Computed values

Crystal, Symmetry, Case, Method, Remark, Result
bare Mo(110), -, "band of the umbrella of CH3 bonded to C (mixed with the antisymmetric deformation of CH3 bonded to C; the lower in wavenumber of 2 such; one mode per cell) at the reacting site before the step Et* + H* → C2H6 (earlier: C2H6 dissociates at a bond to H), 1.1 nm² cell", r2SCAN+rVV10, such values missed their lab check in r2SCAN+rVV10, harmonic vibrational frequency 1419 cm-1; harmonic frequency with H replaced by D 1066 cm-1
the second intermediate in the aqueous cleavage of the Si-O bond of Si(OH)2-O in the ring Si(OH)2O(SiH2O)4 (a cluster model of SiO2) by HF with HCl, -, "3 further explicit waters, etchant at 1 mol/L, its parts already together, associative path; at this point: adduct", B3LYP-D4/C-PCM, -, Si-O bond distance (bond to the leaving group) 1.897 Å; length of the new Si-F bond 1.691 Å; new bond–leaving group bond angle 178 °
Ti(N(CH3)2)2Cl2 adsorbed on Al-terminated γ-TiAl(110) precovered with 6.6 H per nm², -, 1.37 nm² cell, optB88-vdW//rev-vdW-DF2, the same calculation in rev-vdW-DF2 missed its lab check on clean surfaces; the layer rearranges into a lower form than its reference, E_ads (negative if bound) -2.72 eV; shift in adsorption energy vs. the clean surface (positive if weaker) -0.31 eV
cyclo[C(CH₂)CCCHCH(O)]* + O* → cyclo[C(CH)CCCHCH(O)]* + OH* on Ir(100), -, -, optB88-vdW//rev-vdW-DF2, not checked against measurements, ΔE of reaction with adsorbates at infinite separation 0.30 eV
pristine Al-O bond near the interface of amorphous Al₂O₃ on one-layer MoS₂, -, "2.1 Å into the amorphous Al2O3 from interface 1, total charge 0, reaction: Al-O + H2 → Al-H + H-O", HISS, one path at one site in one model; may include a change elsewhere in the stack; the end differs between HSE06 and r2SCAN; not checked against measurements, "barrier height for the reverse reaction 1.46 eV; reaction energy, ΔE 0.26 eV"
bare Ru(0001) slab, -, "one impact of a neutral 35 eV Ar atom, incident along the normal, on a line that passes 0.77 Å from Ru at the top and 1.30 Å from Ru 2.0 Å below the top, slab at 0 K, at the moment of the greatest force on the projectile", RPBE on r2SCAN geometries, "not checked against measurements; one trajectory, not a mean", "relative potential energy (reference: substrate at rest, projectile far from the surface) 21.81 eV"
ZrCl₄/β-Si₃N₄(101̄0) with 4.5 NH₂ and 4.5 NH per nm², -, "coverage 0.76 per nm², intact", r2SCAN+rVV10, -, "shortest bond length between an Zr atom of the adsorbate and an N atom of the surface 2.33 Å; length of the shortest N-H···Cl H-bond, measured from the surface H atom to the acceptor 2.39 Å; largest change in Zr–Cl bond distance upon adsorption 0.154 Å"
gas-phase reaction Hf(CH₃O)₂(OH)₂ + H₂O → Hf(CH₃O)(OH)₃ + CH₃OH, -, -, PBE0-D3(BJ)//ωB97X-D3(BJ), the same calculation in ωB97M-V missed its lab check on activation energies; the saddle lies below the separated products, "Δ‡H at 298 K (singlet PES, referenced to separated reactants) -19.0 kJ/mol"
a-As₂Se₃, -, "one H2O molecule, at one cell's lowest site, centred 1.5 Å from the nearest atom of the undisturbed glass, closest contact H to Se 2.37 Å", r2SCAN+rVV10, not checked against measurements; a learned potential made the glass, "dissolution energy (referenced to the free gas, negative if favorable) -0.53 eV; solution-energy zero-point correction ΔE_ZPE 0.07 eV"
an In vacancy near the interface of Al2O3 on cation-terminated In0.5Ga0.5As(001), -, "3.3 Å into the In0.5Ga0.5As from interface 2, the lower cation-terminated (001) face of In0.5Ga0.5As against Al2O3, at a site bonded to 4 As", r²SCAN, one site in one model; one charge is only metastable; includes a wider rearrangement of the stack; the defect moves or rebonds away from this site; the same calculation in HSE06 missed its lab check, Fermi level position above the In₀.₅Ga₀.₅As VBM where the stable charge state changes between 0 and -1 -0.37 eV
cubic Cd1 Mg3 Te4, P4̄3m, "As dopant on a Te site (As_Te), an ordered alloy", DD-RSH-CAM, -, "d_min(As–Te), q = +3 2.60 Å; displacement of As from the lattice site in charge state +3 1.71 Å; d_min(As–Mg), q = +1 2.57 Å; displacement of As from the lattice site in charge state +1 0.89 Å; d_min(As–Mg), q = 0 2.62 Å; displacement of As from the lattice site in charge state 0 0.12 Å"
α-cristobalite SiO₂(101) with single silanols (one OH per surface Si) at 4.9 per nm², -, "reaction O-Cu(dmap)* + H2 → O-CuH* + Hdmap (co-reactant's ligand exchange; following O-H* + Cu(dmap)2 → O-Cu(dmap)* + Hdmap; the grafted Cu is bonded to one O and one OH of the surface; dmap = 1-dimethylamino-2-propoxo), 1.63 nm² cell", RPBE//r2SCAN+rVV10, r2SCAN+rVV10 missed its lab check on barriers; the reference surface relaxed to a lower form, activation energy from the adsorbed state 1.10 eV; saddle-point energy relative to the separated reactants 1.14 eV; reverse activation barrier measured from the adsorbed final state 0.61 eV; overall energy barrier including desorption (largest rise from any state to a later one) 1.14 eV